Simulation summary

WC run on ordered BaZr0.5Ti0.5O3 in Amm2 finished: average electron effective mass = 0.57 m₀
r2SCAN+rVV10 run on Ge2Sb2Se5 in P-3m1 finished: average electron effective mass = 0.16 m₀
LAK run on ordered RuGe0.75Si0.25 in R3 (remark: doubtful: the gap is so narrow that the bands may be inverted) finished: average electron effective mass = 1.34 m₀
DFT (LDA) run on MoTe2, sheet, +0.5% biaxial strain in its plane finished: average electron effective mass = 0.53 m₀
DFT-PBE run on HfO2 in C2/m, +1.6% equibiaxial strain in (100), other strain components zero finished: average electron effective mass = 2.62 m₀
r2SCAN+rVV10 run on Ga6Te2Se3S in Cm finished: average electron effective mass = 0.20 m₀
DFT-r2SCAN run on BaPbPBr in Pmm2 finished: average electron effective mass = 0.60 m₀
DFT-PBEsol run on InSc3O6 in Cm finished: average electron effective mass = 0.59 m₀
DFT-r2SCAN run on InAlO3 in R32, +0.5% biaxial strain in the (0001) plane finished: average electron effective mass = 0.29 m₀
WC run on HfZrO4 in P-4m2 finished: average electron effective mass = 0.86 m₀
DFT-r2SCAN run on monoclinic NaOH, biaxially strained by +1.5% in the (010) plane finished: average electron effective mass = 0.49 m₀
DFT-PBE run on K3TaNb2O9 in Cm, +2% biaxial strain in the (100) plane finished: average electron effective mass = 0.64 m₀
DFT (LDA) run on ordered Ba0.5Ca0.5HfO3 in P4/mmm finished: average electron effective mass = 0.46 m₀
DFT (LDA) run on double perovskite Rb2AgSbCl6, +2.4% equibiaxial strain in (111), other strain components zero (remark: doubtful) finished: average electron effective mass = 0.35 m₀
DFT-PBE run on Li4YTaO6 in C2 finished: average electron effective mass = 0.85 m₀
DFT-PBE run on WSe2, free-standing 2D crystal (remark: doubtful) finished: average electron effective mass = 0.59 m₀
mBJ run on alpha-Sr3P2O8 in R-3m, +1.6% equibiaxial strain in (0001), other strain components zero finished: average electron effective mass = 2.12 m₀
DFT-PBE run on TiSi2C3 in P3m1 finished: average electron effective mass = 0.73 m₀
RPBE run on Rb2Se3 in Cmc2_1, -1.5% uniaxial deformation along [010] finished: average electron effective mass = 0.47 m₀
DFT (LDA) run on ZrS2 in Pca21 (remark: doubtful: the k-points may have missed a band edge, or a crossing of bands) finished: average electron effective mass = 0.85 m₀
WC run on LiBeAs in P4/nmm finished: average electron effective mass = 0.29 m₀
DFT-PBE run on ordered NaTa0.5Nb0.5O3 in Fm-3m (remark: doubtful) finished: average electron effective mass = 0.41 m₀
DFT-PBEsol run on Cd4S3Se in Pm finished: average electron effective mass = 0.10 m₀
DFT-PBEsol run on ordered In0.5Al0.5N in P3m1, biaxially strained by +1% in the (0001) plane finished: average electron effective mass = 0.14 m₀